Computed values

InGaZnO₄ in the amorphous phase, O atom (bonded to 3 In and 1 Ga; 3.33 Å from the defect) at an O vacancy (charge 0; the missing O was bonded to 1 In, 2 Ga and 1 Zn; nearest metals In at 1.6 Å, Zn at 2.0 Å, Ga at 2.3 Å, Ga at 2.5 Å and Ga at 2.8 Å) by LAK on r2SCAN geometries (remark: such values missed their lab check; a learned potential made the glass) → ¹⁷O quadrupolar coupling constant C_Q 1.62 MHz
polar orthorhombic HfO₂ in Pca2₁, complex of an oxygen vacancy defect and a titanium dopant on a hafnium site, ground-state structure at each charge state q by DD-r2SCAN (remark: not checked against measurements) → relaxation volume at charge +2, Fermi level at the top of the valence band -4.7 Å^3, relaxation volume in charge state +2 with the Fermi level at the conduction band minimum -1.0 Å^3, dΔE_f/dε for (001) in-plane biaxial strain (positive in tension), q = +2, εF = 0 at the VBM 21 meV/%, formation energy change per unit tensile strain under [100] uniaxial stress, q = +2, EF at the valence band maximum -12 meV/%